Formula	Space group	Case	Method	Remark	Result
orthorhombic Ta3N5	-	substitutional iridium impurity at the tantalum site, 8f Wyckoff site, 6 N neighbours, mean distance 2.09 Å	r²SCAN with HSE06 band edges	spin-orbit coupling matters here, and is left out; less sure for a partly filled d or f shell; a charge may not be stable	(5+/4+) defect level above the top of the valence band 0.50 eV; (5+/4+) defect level below the bottom of the conduction band 1.77 eV; (4+/3+) defect level above the top of the valence band 0.69 eV; (4+/3+) defect level below the bottom of the conduction band 1.58 eV; (1+/0) defect level above the top of the valence band 0.93 eV; (1+/0) defect level below the bottom of the conduction band 1.34 eV
monoclinic HfO2	P21/c	Lu on Hf's site next to S on O's site, in its lowest form at each charge	hybrid DFT (HSE06)	not checked against measurements	(3+/1+) defect level above the top of the valence band 1.70 eV; d(E_T − E_V)/dp, +3/+1 level 8 meV/GPa; pressure coefficient of the (+3/+1) transition level relative to the conduction band, as depth below the CBM -7 meV/GPa
α-Al2O3	R-3c	Nb on Al's site, net spin 2 μB at charge 0 and 3 μB at charge -1	hybrid DFT (HSE06)	-	(0/1−) defect level above the top of the valence band 6.18 eV; (0/1−) defect level below the bottom of the conduction band 1.94 eV
4H-SiC	P63mc	substitutional phosphorus impurity at the silicon site paired with a vacancy on the carbon sublattice, C(k) and Si(k) sites, spin moment 1 μB in the +2 charge state and 0 μB in the +1 charge state, with the +1 state in a metastable geometry	hybrid DFT (HSE06)	-	(2+/1+) defect level above the top of the valence band 0.95 eV; (2+/1+) defect level below the bottom of the conduction band 2.19 eV